Simulation summary

the reaction CoH(PF3)4* → Co(PF3)4* + H* on Co/Si-terminated CoSi(100) precovered with 2.6 PF3 per nm² (1.56 nm² cell) was studied in r2SCAN+rVV10//rev-vdW-DF2 (remark: the same calculation in rev-vdW-DF2 missed its lab check on clean surfaces' barriers; the slab's lower magnetic state isn't used; the clean surface's value is doubtful), where its transition-state energy relative to that on the clean surface, both referenced to the gas phase equals 0.18 eV.